DFT results

orthorhombic Ag2Al3Ca3MgTl6 in F222 by LDA (remark: doubtful: it includes the strain energy of another functional's geometry) => energy of mixing from CaMgTl2Al and CaAgTl2Al in the I-4m2 structure -0.926 meV/atom